Relaxed structures from a DFT study of these cases:
- Mo(C6H6)2 adsorbed on a full inhibitor layer of aniline (bound by aniline → C6H6N* + ½ H2; 2.7 per nm²) on bare W(110)
- the reaction Mo(C6H6)2 → C12H11Mo* + H* (by C-H scission) at a full inhibitor layer of aniline (bound by aniline → C6H6N* + ½ H2; 2.7 per nm²) on bare W(110)
- Mo(C6H6)2 adsorbed on a full inhibitor layer of aniline (bound by aniline → C6H6N* + ½ H2; 2.7 per nm²), less one molecule per cell, on bare W(110)
- the reaction Mo(C6H6)2 → C12H11Mo* + H* (by C-H scission) at a full inhibitor layer of aniline (bound by aniline → C6H6N* + ½ H2; 2.7 per nm²), less one molecule per cell, on bare W(110)

They can include metastable forms and reference structures, such as a clean host or a free molecule. Learned potentials proposed many of the starting structures, and made any amorphous part.

A slab (C36H36MoN4W84), relaxed in r2SCAN+rVV10 with the first 42 atoms held:
161
Lattice="12.9382 0 0 -5.9863 11.47 0 0 0 27.5" pbc="T T F"
W 3.862 0.273 6
W 11.586 0.819 6
W 6.373 1.365 6
W 1.159 1.912 6
W 8.883 2.458 6
W 3.669 3.004 6
W -1.545 3.55 6
W 6.179 4.096 6
W 0.965 4.643 6
W 8.69 5.189 6
W 3.476 5.735 6
W -1.738 6.281 6
W 5.986 6.827 6
W 0.772 7.374 6
W 8.497 7.92 6
W 3.283 8.466 6
W -1.931 9.012 6
W 5.793 9.558 6
W 0.579 10.104 6
W -4.635 10.651 6
W 3.09 11.197 6
W 0 0 8.235
W 7.724 0.546 8.235
W 2.51 1.092 8.235
W 10.235 1.639 8.235
W 5.021 2.185 8.235
W -0.193 2.731 8.235
W 7.531 3.277 8.235
W 2.317 3.823 8.235
W 10.042 4.37 8.235
W 4.828 4.916 8.235
W -0.386 5.462 8.235
W 7.338 6.008 8.235
W 2.124 6.554 8.235
W -3.09 7.101 8.235
W 4.635 7.647 8.235
W -0.579 8.193 8.235
W 7.145 8.739 8.235
W 1.931 9.285 8.235
W -3.283 9.832 8.235
W 4.441 10.378 8.235
W -0.772 10.924 8.235
W 3.871 0.272 10.443
W 0.76 7.403 10.434
W 3.287 8.453 10.445
W 0.591 10.108 10.432
W 3.113 11.172 10.42
W 11.591 0.84 10.461
W 6.352 1.363 10.465
W 1.153 1.915 10.527
W 8.888 2.463 10.482
W 3.637 3.012 10.477
W -1.549 3.552 10.454
W 6.198 4.076 10.459
W 0.964 4.646 10.495
W 8.698 5.184 10.476
W 3.46 5.745 10.483
W -1.752 6.29 10.48
W 5.995 6.821 10.459
W 8.494 7.921 10.492
W -1.934 9.021 10.484
W 5.809 9.554 10.519
W -4.63 10.651 10.508
W 7.852 0.534 12.595
W 10.262 1.714 12.605
W 5.029 2.162 12.65
W 4.844 4.871 12.629
W -0.386 5.515 12.56
W 7.302 5.996 12.637
W -0.604 8.245 12.629
W -3.283 9.795 12.641
W 4.405 10.419 12.579
W 2.627 1.064 12.693
W -0.17 2.769 12.692
W 7.508 3.279 12.717
W 9.988 4.366 12.674
W 2.07 6.564 12.659
W -3.032 7.107 12.722
W 4.615 7.638 12.709
W 7.097 8.722 12.721
W 1.922 9.245 12.674
W -0.692 10.934 12.699
W 12.786 0.005 12.83
W 2.287 3.902 12.856
N 6.265 2.154 14.37
N 2.7 5.559 14.412
C 6.602 0.752 14.549
N 1.016 3.131 14.471
N 9.931 5.702 14.461
C 4.071 6 14.579
C -5.116 10.386 14.629
C -3.761 11.042 14.579
C 1.02 1.731 14.705
C 0.064 9.811 14.747
C 2.441 10.539 14.69
C 8.018 0.477 14.757
C 2.289 1.031 14.813
C 5.055 4.955 14.804
C 6.462 5.357 14.825
H 9.02 5.48 14.846
C 5.786 7.763 14.825
C -0.398 11.197 14.838
C 6.845 6.743 14.857
C 4.388 7.386 14.876
C 1.492 9.462 14.853
C -0.224 1.09 15.015
H -0.678 6.961 15.02
H 7.861 9.359 15
H 3.463 10.348 15.041
H -2.978 10.485 15.106
C 6.663 11.15 15.073
H 5.97 2.628 15.225
H 0.613 3.688 15.223
H -0.623 9.077 15.177
H 8.621 1.193 15.31
H 11.87 1.701 15.319
H 7.145 4.657 15.301
H 2.166 5.495 15.278
H 6.003 8.694 15.333
H 4.752 4.096 15.392
H 7.751 6.997 15.399
H 3.667 8.015 15.383
H -1.263 11.453 15.443
H 3.034 1.423 15.498
C -2.062 5.387 15.467
H 1.752 8.616 15.482
H 5.815 10.661 15.534
C -0.871 6.098 15.649
H 3.044 3.388 16.231
H 9.689 3.754 16.204
C 10.604 4.324 16.346
C 0.018 5.75 16.667
H 0.912 6.348 16.818
H 7.078 3.267 16.949
H 6.117 0.956 17.07
H 3.903 5.512 17.237
C 3.041 3.518 17.307
C -1.448 3.984 17.354
C -0.257 4.693 17.523
H 2.199 1.555 17.699
C 6.735 2.868 17.897
C 3.503 4.731 17.875
C 6.193 1.562 17.964
H 11.253 3.159 18.017
C 2.549 2.483 18.139
H 0.435 4.432 18.314
Mo 4.653 3.021 18.866
H 7.24 4.665 19.006
C 6.838 3.66 19.066
C 5.75 1.046 19.205
H 5.322 0.052 19.255
C 3.46 4.915 19.279
C 2.511 2.665 19.543
H 3.82 5.838 19.716
C 2.962 3.883 20.112
H 2.143 1.873 20.184
C 6.405 3.138 20.309
C 5.86 1.832 20.378
H 6.467 3.746 21.203
H 2.943 4.017 21.187
H 5.508 1.443 21.326

A slab (C36H36MoN4W84), relaxed in r2SCAN+rVV10 with the first 42 atoms held:
161
Lattice="12.9382 0 0 -5.9863 11.47 0 0 0 27.5" pbc="T T F"
W 3.862 0.273 6
W 11.586 0.819 6
W 6.373 1.365 6
W 1.159 1.912 6
W 8.883 2.458 6
W 3.669 3.004 6
W -1.545 3.55 6
W 6.179 4.096 6
W 0.965 4.643 6
W 8.69 5.189 6
W 3.476 5.735 6
W -1.738 6.281 6
W 5.986 6.827 6
W 0.772 7.374 6
W 8.497 7.92 6
W 3.283 8.466 6
W -1.931 9.012 6
W 5.793 9.558 6
W 0.579 10.104 6
W -4.635 10.651 6
W 3.09 11.197 6
W 0 0 8.235
W 7.724 0.546 8.235
W 2.51 1.092 8.235
W 10.235 1.639 8.235
W 5.021 2.185 8.235
W -0.193 2.731 8.235
W 7.531 3.277 8.235
W 2.317 3.823 8.235
W 10.042 4.37 8.235
W 4.828 4.916 8.235
W -0.386 5.462 8.235
W 7.338 6.008 8.235
W 2.124 6.554 8.235
W -3.09 7.101 8.235
W 4.635 7.647 8.235
W -0.579 8.193 8.235
W 7.145 8.739 8.235
W 1.931 9.285 8.235
W -3.283 9.832 8.235
W 4.441 10.378 8.235
W -0.772 10.924 8.235
W 3.871 0.272 10.444
W 0.76 7.403 10.434
W 3.287 8.452 10.445
W 0.591 10.108 10.432
W 3.114 11.171 10.42
W 11.591 0.84 10.462
W 6.351 1.363 10.464
W 1.153 1.915 10.528
W 8.889 2.463 10.481
W 3.636 3.012 10.479
W -1.55 3.552 10.454
W 6.199 4.077 10.458
W 0.964 4.646 10.496
W 8.697 5.185 10.477
W 3.46 5.744 10.484
W -1.753 6.29 10.479
W 5.996 6.82 10.46
W 8.494 7.921 10.492
W -1.934 9.021 10.484
W 5.809 9.554 10.519
W -4.63 10.652 10.507
W 7.852 0.532 12.589
W 10.26 1.715 12.606
W 5.029 2.16 12.648
W 4.845 4.869 12.629
W -0.386 5.516 12.557
W 7.302 5.996 12.645
W -0.602 8.245 12.629
W -3.281 9.796 12.641
W 4.405 10.417 12.58
W 2.628 1.064 12.696
W -0.175 2.77 12.691
W 7.51 3.281 12.713
W 9.99 4.367 12.674
W 2.072 6.564 12.66
W -3.034 7.108 12.72
W 4.619 7.633 12.714
W 7.096 8.729 12.712
W 1.923 9.244 12.675
W -0.69 10.934 12.702
W 12.787 0.01 12.832
W 2.28 3.901 12.859
N 6.285 2.16 14.358
N 2.687 5.557 14.416
C 6.621 0.759 14.545
N 1.005 3.122 14.47
N 9.937 5.701 14.458
C 4.061 5.986 14.584
C -5.109 10.377 14.624
C -3.755 11.036 14.579
C 8.037 0.482 14.75
C 1.015 1.72 14.702
C 2.456 10.541 14.682
C 2.289 1.026 14.813
C 5.031 4.929 14.808
C 6.442 5.31 14.837
H 9.027 5.475 14.845
C 5.801 7.725 14.824
C 0.076 9.821 14.759
C -0.382 11.207 14.843
C 6.845 6.688 14.869
C 4.396 7.37 14.88
C 1.503 9.468 14.854
C -0.225 1.074 15.022
H -0.705 7.005 15.026
H 7.87 9.348 14.988
H 3.479 10.348 15.029
H -2.972 10.484 15.112
C 6.668 11.134 15.076
H 6.01 2.646 15.214
H 0.606 3.675 15.227
H -0.61 9.091 15.194
H 8.644 1.195 15.301
H 11.868 1.682 15.328
H 7.118 4.593 15.297
H 2.148 5.506 15.28
H 6.033 8.653 15.332
H 4.711 4.064 15.377
H 7.752 6.933 15.413
H 3.687 8.007 15.392
H 3.026 1.416 15.508
C -2.053 5.401 15.466
H 1.766 8.622 15.483
H 5.823 10.638 15.534
H -1.242 11.468 15.455
C -0.88 6.138 15.654
H 2.997 3.347 16.23
H 9.732 3.74 16.192
C 10.633 4.33 16.341
C 0.011 5.812 16.678
H 0.891 6.43 16.832
H 6.256 1.355 16.883
C 2.957 3.473 17.305
H 3.906 5.428 17.276
C -1.419 4.013 17.356
H 7.107 3.643 17.495
C -0.247 4.751 17.534
H 2.019 1.546 17.656
C 6.174 1.719 17.899
C 3.448 4.664 17.895
H -1.64 3.183 18.019
C 2.39 2.456 18.113
C 6.669 2.999 18.251
H 0.442 4.509 18.332
H -0.795 11.389 18.601
C 5.579 0.891 18.88
Mo 4.482 2.901 18.919
C 3.365 4.842 19.298
C 2.307 2.635 19.517
C 6.588 3.444 19.594
H 3.753 5.746 19.754
H 6.968 4.421 19.865
H 1.887 1.854 20.139
C 2.793 3.829 20.108
C 5.487 1.339 20.221
C 6 2.611 20.578
H 5.017 0.714 20.972
H 2.745 3.958 21.183
H 5.921 2.958 21.602

A slab (C24H24N4W84), relaxed in r2SCAN+rVV10 with the first 42 atoms held:
136
Lattice="12.9382 0 0 -5.9863 11.47 0 0 0 25" pbc="T T F"
W 3.862 0.273 6
W 11.586 0.819 6
W 6.373 1.365 6
W 1.159 1.912 6
W 8.883 2.458 6
W 3.669 3.004 6
W -1.545 3.55 6
W 6.179 4.096 6
W 0.965 4.643 6
W 8.69 5.189 6
W 3.476 5.735 6
W -1.738 6.281 6
W 5.986 6.827 6
W 0.772 7.374 6
W 8.497 7.92 6
W 3.283 8.466 6
W -1.931 9.012 6
W 5.793 9.558 6
W 0.579 10.104 6
W -4.635 10.651 6
W 3.09 11.197 6
W 0 0 8.235
W 7.724 0.546 8.235
W 2.51 1.092 8.235
W 10.235 1.639 8.235
W 5.021 2.185 8.235
W -0.193 2.731 8.235
W 7.531 3.277 8.235
W 2.317 3.823 8.235
W 10.042 4.37 8.235
W 4.828 4.916 8.235
W -0.386 5.462 8.235
W 7.338 6.008 8.235
W 2.124 6.554 8.235
W -3.09 7.101 8.235
W 4.635 7.647 8.235
W -0.579 8.193 8.235
W 7.145 8.739 8.235
W 1.931 9.285 8.235
W -3.283 9.832 8.235
W 4.441 10.378 8.235
W -0.772 10.924 8.235
W 11.597 0.841 10.448
W -1.554 3.567 10.426
W 0.757 7.397 10.443
W 3.283 8.444 10.44
W 0.588 10.103 10.439
W 3.114 11.168 10.423
W 3.874 0.265 10.461
W 6.366 1.375 10.48
W 1.164 1.926 10.498
W 8.892 2.469 10.489
W 3.649 3.01 10.493
W 6.205 4.077 10.471
W 0.963 4.645 10.488
W 8.679 5.167 10.49
W 3.454 5.739 10.489
W -1.759 6.284 10.467
W 5.99 6.819 10.48
W 8.49 7.919 10.489
W -1.918 9.029 10.47
W 5.8 9.545 10.504
W -4.624 10.649 10.485
W 7.869 0.53 12.605
W 10.293 1.669 12.568
W 4.833 4.833 12.633
W -0.446 5.497 12.573
W -3.114 7.132 12.614
W -0.621 8.219 12.644
W 4.403 10.383 12.57
W 12.874 0.077 12.67
W 2.624 1.071 12.697
W 5.07 2.141 12.675
W -0.193 2.807 12.662
W 10.028 4.382 12.72
W 7.297 6.052 12.683
W 2.063 6.541 12.664
W 4.615 7.624 12.736
W 1.93 9.225 12.662
W -3.323 9.805 12.697
W -0.674 10.916 12.714
W 7.575 3.239 12.826
W 7.122 8.792 12.781
W 2.234 3.859 12.881
N 6.278 2.081 14.422
N 0.976 2.777 14.453
N 2.541 5.572 14.461
C 6.64 0.685 14.569
C 1.128 1.342 14.602
N 9.028 4.049 14.572
C 3.928 5.949 14.605
C 6.238 5.088 14.711
C 0.12 9.742 14.718
C 2.491 10.492 14.673
C -3.429 10.793 14.735
C 8.054 0.419 14.765
C 4.812 4.826 14.789
H 8.625 4.947 14.813
C 5.834 7.524 14.834
C 1.552 9.403 14.829
C -4.621 9.908 14.776
C -0.344 11.127 14.848
C -0.029 0.525 14.867
C 2.45 0.796 14.851
C 6.802 6.412 14.871
C 4.396 7.297 14.897
C 7.021 10.577 14.861
H 3.521 10.31 15.013
H 11.208 2.687 15.126
H 6.838 4.276 15.084
H -0.555 8.982 15.13
H 11.996 0.967 15.219
H 8.654 1.119 15.331
H 6.053 2.536 15.309
H 0.689 3.255 15.305
H 4.438 3.968 15.34
H 1.984 5.642 15.309
H 6.185 10.071 15.321
H -2.591 10.355 15.264
H 3.757 7.996 15.423
H 6.157 8.398 15.379
H -4.494 9.025 15.397
H 3.102 1.337 15.531
H 1.818 8.556 15.452
H -1.173 11.39 15.492
H 7.63 6.532 15.569
C 9.327 3.395 15.792
C 10.506 2.668 15.957
H 7.569 4.111 16.829
C 8.46 3.497 16.892
C 10.785 2.014 17.152
H 11.716 1.467 17.262
C 8.74 2.839 18.082
C 9.895 2.077 18.216
H 8.046 2.926 18.911
H 10.108 1.559 19.143

A slab (C36H36MoN4W84), relaxed in r2SCAN+rVV10 with the first 42 atoms held:
161
Lattice="12.9382 0 0 -5.9863 11.47 0 0 0 27.5" pbc="T T F"
W 3.862 0.273 6
W 11.586 0.819 6
W 6.373 1.365 6
W 1.159 1.912 6
W 8.883 2.458 6
W 3.669 3.004 6
W -1.545 3.55 6
W 6.179 4.096 6
W 0.965 4.643 6
W 8.69 5.189 6
W 3.476 5.735 6
W -1.738 6.281 6
W 5.986 6.827 6
W 0.772 7.374 6
W 8.497 7.92 6
W 3.283 8.466 6
W -1.931 9.012 6
W 5.793 9.558 6
W 0.579 10.104 6
W -4.635 10.651 6
W 3.09 11.197 6
W 0 0 8.235
W 7.724 0.546 8.235
W 2.51 1.092 8.235
W 10.235 1.639 8.235
W 5.021 2.185 8.235
W -0.193 2.731 8.235
W 7.531 3.277 8.235
W 2.317 3.823 8.235
W 10.042 4.37 8.235
W 4.828 4.916 8.235
W -0.386 5.462 8.235
W 7.338 6.008 8.235
W 2.124 6.554 8.235
W -3.09 7.101 8.235
W 4.635 7.647 8.235
W -0.579 8.193 8.235
W 7.145 8.739 8.235
W 1.931 9.285 8.235
W -3.283 9.832 8.235
W 4.441 10.378 8.235
W -0.772 10.924 8.235
W 3.87 0.279 10.436
W 11.596 0.835 10.45
W 0.737 7.381 10.444
W 3.281 8.443 10.419
W 0.582 10.094 10.443
W 3.115 11.175 10.414
W 6.366 1.375 10.479
W 1.154 1.923 10.524
W 8.886 2.455 10.488
W 3.649 3.019 10.478
W -1.529 3.565 10.468
W 6.201 4.078 10.46
W 0.959 4.639 10.507
W 8.696 5.167 10.481
W 3.463 5.739 10.473
W -1.746 6.295 10.511
W 6.001 6.819 10.464
W 8.492 7.917 10.471
W -1.929 9.022 10.49
W 5.804 9.549 10.501
W -4.636 10.653 10.498
W 10.275 1.604 12.562
W 7.313 6.043 12.633
W 2.061 6.558 12.595
W 1.9 9.25 12.585
W -3.318 9.825 12.601
W 4.421 10.403 12.57
W 7.842 0.482 12.651
W 2.608 1.087 12.677
W 5.028 2.207 12.66
W -0.116 2.73 12.735
W 9.988 4.295 12.694
W 4.867 4.886 12.659
W -0.484 5.512 12.685
W -3.11 7.117 12.672
W 4.565 7.674 12.662
W -0.748 10.967 12.674
W 7.566 3.211 12.783
W 2.322 3.926 12.834
W -0.586 8.297 12.832
W 7.088 8.691 12.757
W 6.814 11.438 12.813
H -1.263 4.089 13.677
N 6.224 2.148 14.387
N 2.639 5.591 14.388
C 6.449 0.725 14.537
N 1.178 3.122 14.471
N 8.861 3.899 14.505
C 3.974 6.102 14.539
C -1.299 7.067 14.495
C -3.693 11.013 14.587
C 1.203 1.729 14.693
C 6.365 5.6 14.684
C 1.003 9.331 14.743
C 2.083 10.322 14.651
C -5.052 10.376 14.655
C 7.807 0.289 14.787
C 2.417 0.996 14.834
H 8.603 4.841 14.773
C 4.991 5.111 14.803
C 6.702 7.04 14.755
C 4.218 7.494 14.848
C 5.574 7.97 14.827
C -0.37 9.87 14.753
C -0.627 11.293 14.82
C -0.073 1.127 14.927
H 10.609 2.067 14.914
H -3.273 7.986 14.94
H 0.676 6.317 15.016
C 6.746 11.192 15.037
H 7.881 9.372 15.082
H 3.034 10.027 15.099
H -2.911 10.419 15.068
H 0.728 3.664 15.204
H 7.051 4.978 15.23
C -0.376 6.152 15.18
C -2.605 7.151 15.174
H 6.056 2.645 15.262
H 2.167 5.441 15.278
H 3.427 8.09 15.283
H 5.738 8.919 15.319
H -1.099 9.279 15.298
H 4.515 0.185 15.384
H -0.81 1.779 15.354
H 7.542 7.272 15.406
H 1.179 8.47 15.382
H 8.416 0.866 15.457
H 3.198 1.418 15.454
H 4.748 4.297 15.485
H 5.885 10.763 15.53
C 9.005 3.159 15.695
C 10.009 2.212 15.809
C -0.769 5.27 16.243
C -3.011 6.217 16.18
H 8.932 6.279 16.612
H -0.047 4.613 16.722
C -2.109 5.253 16.685
C 8.175 3.359 16.81
H 7.378 4.093 16.782
H 11.032 0.776 17.036
C 10.225 1.498 16.979
Mo -1.248 7.305 17.02
H 0.474 9.908 17.243
H 10.524 4.584 17.479
H -1.951 10.294 17.556
C -0.117 9.185 17.792
C 8.375 2.64 17.982
C -1.491 9.41 17.986
C 9.405 1.711 18.082
H 1.563 7.841 18.176
C 0.5 8.007 18.31
C -2.295 8.449 18.644
H 7.72 2.816 18.828
H -3.359 8.608 18.77
H 9.562 1.16 19
C -0.272 7.109 19.081
C -1.665 7.297 19.215
H 0.186 6.212 19.483
H -2.26 6.564 19.746

A slab (C36H36MoN4W84), relaxed in r2SCAN+rVV10 with the first 42 atoms held:
161
Lattice="12.9382 0 0 -5.9863 11.47 0 0 0 27.5" pbc="T T F"
W 3.862 0.273 6
W 11.586 0.819 6
W 6.373 1.365 6
W 1.159 1.912 6
W 8.883 2.458 6
W 3.669 3.004 6
W -1.545 3.55 6
W 6.179 4.096 6
W 0.965 4.643 6
W 8.69 5.189 6
W 3.476 5.735 6
W -1.738 6.281 6
W 5.986 6.827 6
W 0.772 7.374 6
W 8.497 7.92 6
W 3.283 8.466 6
W -1.931 9.012 6
W 5.793 9.558 6
W 0.579 10.104 6
W -4.635 10.651 6
W 3.09 11.197 6
W 0 0 8.235
W 7.724 0.546 8.235
W 2.51 1.092 8.235
W 10.235 1.639 8.235
W 5.021 2.185 8.235
W -0.193 2.731 8.235
W 7.531 3.277 8.235
W 2.317 3.823 8.235
W 10.042 4.37 8.235
W 4.828 4.916 8.235
W -0.386 5.462 8.235
W 7.338 6.008 8.235
W 2.124 6.554 8.235
W -3.09 7.101 8.235
W 4.635 7.647 8.235
W -0.579 8.193 8.235
W 7.145 8.739 8.235
W 1.931 9.285 8.235
W -3.283 9.832 8.235
W 4.441 10.378 8.235
W -0.772 10.924 8.235
W 3.87 0.279 10.436
W 11.596 0.835 10.45
W 0.737 7.381 10.444
W 3.281 8.443 10.419
W 0.581 10.093 10.443
W 3.115 11.175 10.415
W 6.366 1.375 10.479
W 1.154 1.923 10.524
W 8.886 2.455 10.488
W 3.649 3.019 10.478
W -1.529 3.564 10.467
W 6.201 4.078 10.46
W 0.959 4.639 10.507
W 8.696 5.167 10.48
W 3.463 5.739 10.473
W -1.746 6.295 10.511
W 6.001 6.818 10.465
W 8.492 7.917 10.471
W -1.929 9.022 10.49
W 5.803 9.549 10.501
W -4.636 10.653 10.498
W 10.275 1.604 12.562
W 7.314 6.043 12.633
W 2.061 6.558 12.595
W 1.9 9.25 12.586
W -3.319 9.825 12.602
W 4.42 10.403 12.57
W 7.841 0.483 12.651
W 2.608 1.088 12.677
W 5.029 2.207 12.661
W -0.116 2.73 12.735
W 9.988 4.295 12.694
W 4.867 4.885 12.659
W -0.483 5.51 12.683
W -3.109 7.117 12.671
W 4.565 7.674 12.662
W -0.749 10.966 12.673
W 7.567 3.21 12.784
W 2.322 3.926 12.834
W -0.587 8.295 12.833
W 7.087 8.69 12.757
W 6.814 11.439 12.811
H -1.263 4.087 13.675
N 6.225 2.148 14.388
N 2.639 5.592 14.388
C 6.449 0.725 14.538
N 1.179 3.122 14.47
N 8.863 3.9 14.506
C 3.974 6.102 14.539
C -1.299 7.066 14.5
C -3.691 11.013 14.589
C 1.204 1.729 14.693
C 6.365 5.599 14.683
C 1.002 9.331 14.746
C 2.082 10.321 14.655
C -5.05 10.376 14.657
C 7.807 0.288 14.788
C 2.417 0.996 14.835
H 8.605 4.843 14.774
C 4.991 5.111 14.803
C 6.703 7.04 14.754
C 4.219 7.494 14.848
C 5.574 7.97 14.827
C -0.371 9.87 14.751
C -0.628 11.294 14.818
C -0.073 1.128 14.924
H 10.604 2.058 14.915
H -3.267 7.993 14.948
H 0.673 6.298 15.008
C 6.747 11.192 15.035
H 7.883 9.373 15.085
H 3.033 10.025 15.103
H -2.909 10.42 15.071
H 0.73 3.664 15.204
H 7.051 4.976 15.229
C -0.379 6.143 15.18
C -2.602 7.156 15.182
H 6.057 2.645 15.262
H 2.168 5.441 15.28
H 3.427 8.09 15.283
H 5.739 8.919 15.32
H -1.101 9.281 15.297
H 4.516 0.185 15.386
H -0.81 1.779 15.351
H 7.543 7.271 15.405
H 1.176 8.469 15.384
H 8.417 0.867 15.454
H 3.2 1.42 15.452
H 4.748 4.297 15.485
H 5.886 10.763 15.528
C 9.007 3.162 15.697
C 10.008 2.21 15.811
C -0.776 5.261 16.241
C -3.01 6.226 16.191
H 8.936 6.296 16.628
H -0.057 4.596 16.715
C -2.113 5.255 16.69
C 8.181 3.367 16.814
H 7.387 4.105 16.786
H 11.03 0.776 17.039
C 10.225 1.5 16.983
Mo -1.232 7.299 17.022
H 0.376 9.973 17.227
H 10.52 4.588 17.486
H -2.057 10.24 17.637
C -0.161 9.215 17.783
C 8.383 2.653 17.988
C -1.538 9.373 18.034
C 9.41 1.721 18.088
H 1.594 7.952 18.092
C 0.53 8.065 18.27
C -2.268 8.368 18.708
H 7.732 2.835 18.835
H -3.333 8.472 18.872
H 9.569 1.173 19.008
C -0.168 7.115 19.043
C -1.567 7.23 19.222
H 0.347 6.235 19.412
H -2.109 6.458 19.757

A slab (C30H30MoN3W84), relaxed in r2SCAN+rVV10 with the first 42 atoms held:
148
Lattice="12.9382 0 0 -5.9863 11.47 0 0 0 27.5" pbc="T T F"
W 3.862 0.273 6
W 11.586 0.819 6
W 6.373 1.365 6
W 1.159 1.912 6
W 8.883 2.458 6
W 3.669 3.004 6
W -1.545 3.55 6
W 6.179 4.096 6
W 0.965 4.643 6
W 8.69 5.189 6
W 3.476 5.735 6
W -1.738 6.281 6
W 5.986 6.827 6
W 0.772 7.374 6
W 8.497 7.92 6
W 3.283 8.466 6
W -1.931 9.012 6
W 5.793 9.558 6
W 0.579 10.104 6
W -4.635 10.651 6
W 3.09 11.197 6
W 0 0 8.235
W 7.724 0.546 8.235
W 2.51 1.092 8.235
W 10.235 1.639 8.235
W 5.021 2.185 8.235
W -0.193 2.731 8.235
W 7.531 3.277 8.235
W 2.317 3.823 8.235
W 10.042 4.37 8.235
W 4.828 4.916 8.235
W -0.386 5.462 8.235
W 7.338 6.008 8.235
W 2.124 6.554 8.235
W -3.09 7.101 8.235
W 4.635 7.647 8.235
W -0.579 8.193 8.235
W 7.145 8.739 8.235
W 1.931 9.285 8.235
W -3.283 9.832 8.235
W 4.441 10.378 8.235
W -0.772 10.924 8.235
W 3.873 0.276 10.441
W 0.754 7.387 10.446
W 3.29 8.449 10.445
W 0.593 10.105 10.429
W 3.117 11.167 10.421
W 11.593 0.839 10.461
W 6.357 1.362 10.462
W 1.149 1.921 10.528
W 8.891 2.463 10.483
W 3.639 3.011 10.481
W -1.548 3.57 10.475
W 6.202 4.08 10.464
W 0.96 4.647 10.509
W 8.696 5.183 10.477
W 3.459 5.745 10.484
W -1.749 6.287 10.47
W 5.997 6.814 10.463
W 8.481 7.921 10.47
W -1.928 9.024 10.471
W 5.807 9.552 10.517
W -4.626 10.659 10.499
W 7.851 0.519 12.591
W 10.264 1.68 12.601
W 4.846 4.861 12.633
W 2.065 6.567 12.645
W -3.066 7.135 12.636
W -0.576 8.29 12.612
W -3.266 9.825 12.629
W 4.42 10.406 12.585
W 2.639 1.058 12.705
W 5.031 2.158 12.653
W -0.188 2.769 12.681
W 7.508 3.267 12.699
W 10.003 4.345 12.696
W -0.464 5.557 12.687
W 7.33 5.988 12.69
W 4.64 7.618 12.725
W 7.105 8.734 12.683
W 1.944 9.246 12.671
W -0.682 10.942 12.706
W 12.813 0.017 12.831
W 2.274 3.901 12.835
N 6.29 2.14 14.363
N 1.036 3.058 14.423
N 2.664 5.579 14.403
C -2.214 5.838 14.476
C 6.625 0.74 14.55
C 4.045 5.979 14.574
H -2.811 6.856 14.561
C -5.057 10.337 14.609
C -3.699 10.994 14.592
C 1.048 1.655 14.658
C 2.451 10.518 14.705
C 8.04 0.46 14.755
C 2.331 0.988 14.822
C 4.966 4.881 14.819
C 5.859 7.634 14.834
C 0.066 9.806 14.751
C -0.382 11.197 14.848
C 6.384 5.203 14.877
C 6.852 6.549 14.91
C 4.436 7.348 14.888
H 7.912 9.291 14.926
C 1.494 9.45 14.858
C -0.187 1.01 15.019
H 8.89 4.687 14.99
H -0.426 7.049 15.024
C -0.835 6.047 15.066
H 3.471 10.319 15.057
H -2.926 10.445 15.141
C 6.719 11.075 15.079
H 6.043 2.625 15.226
H 0.642 3.61 15.179
C 9.952 4.76 15.176
H -0.627 9.081 15.187
H 8.649 1.174 15.303
H 11.906 1.615 15.326
H 7.028 4.449 15.318
H 2.127 5.525 15.266
H 6.134 8.557 15.331
H 4.58 4.022 15.36
H 7.783 6.745 15.43
H 3.757 8.008 15.415
H 3.023 1.405 15.549
H 1.753 8.59 15.469
H 5.874 10.564 15.522
H -1.236 11.462 15.464
C 10.561 3.863 16.1
C -0.349 5.227 16.157
H 9.973 3.039 16.491
C -1.065 4.074 16.572
H 0.619 5.45 16.595
H -4.007 8.508 16.727
Mo -2.267 5.971 16.945
H -0.661 3.43 17.346
C -3.495 7.831 17.401
H -1.639 8.976 17.413
H 7.723 6.539 17.706
C -2.155 8.107 17.807
C 8.752 6.737 17.991
C -1.494 7.243 18.691
C 9.416 5.848 18.847
H -0.458 7.43 18.953
C -2.138 6.052 19.147
H 8.894 4.99 19.251
H -1.618 5.369 19.806
